Computed values

Compound; Symmetry; Functional; Remark; Result
cubic Ho6Mn23; No. 225; r2SCAN; -; incompressibility 69 GPa
orthorhombic Cd2(SeO3)F2; No. 62; r2SCAN; -; "principal component of the electric field gradient at the cadmium site 2.57 ×10²¹ V/m²; cadmium electric field gradient (EFG) asymmetry parameter 0.63; principal component of the electric field gradient at the selenium site -35.5 ×10²¹ V/m²; selenium electric field gradient (EFG) asymmetry parameter 0.04; principal component of the electric field gradient at the fluorine site -5.75 ×10²¹ V/m²; fluorine electric field gradient (EFG) asymmetry parameter 0.41"
monoclinic Tl3Pr2PmS6; No. 12; r²SCAN+rVV10; -; "effective mass of holes along c* 0.23 mₑ; hole effective mass along the b axis 0.49 mₑ; hole mass along the a-axis 0.49 mₑ"
monoclinic K2NdPmTe4; No. 10; HSE06; 4f levels left out; calculated VBM–CBM gap 1.86 eV